When perovskite SrPdH3 is calculated with PBE, the total magnetic moment per atom is 0.0 Bohr magnetons per atom. We ran r2SCAN on CuCl in I41/amd, #141 and found that its total magnetic moment per atom is 0.0 Bohr magnetons per atom. We ran PBE on RuGa2 in P6222, #180 and found that its total magnetic moment per atom is 0.0 Bohr magnetons per atom. We ran r2SCAN on RbScTe2 in R-3m, #166 and found that its total magnetic moment per atom is 0.0 Bohr magnetons per atom. When NaLi2YSb2 in P63/mmc, #194 is calculated with HSE06, the total magnetic moment per atom is 0.0 Bohr magnetons per atom. We ran r2SCAN on V3C2 in Fddd, #70 and found that its total magnetic moment per atom is 0.0 Bohr magnetons per atom. We ran r2SCAN on RbSc2SbS5 in Fmmm, #69 and found that its total magnetic moment per atom is 0.0 Bohr magnetons per atom. We ran r2SCAN on LaTiO2N in Imma and found that its total magnetic moment per atom is 0.0 Bohr magnetons per atom.